Calculated properties

According to r²SCAN on HSE06 geometries, In on Hf's site next to Ta on Hf's site in monoclinic HfO2 (P21/c) (charge -1, spin 1/2, about C1 symmetry, nucleus: O with 1 Hf at 2.01 Å, 1 Ta at 2.01 Å and 1 In at 2.24 Å, 2.01 Å from the atom with the most spin) has a site spin magnetisation (Voronoi-cell integration) of 0.031 electrons.